Simulation summary

[DFT (r2SCAN)] LaPtZn intermetallic (P-6m2): volume per atom = 22.5 Å³/atom
[PET-MAD-S 1.6 (machine-learned potential)] In3Na2BrCl4 (C2/m): formation energy per atom = -1.34 eV per atom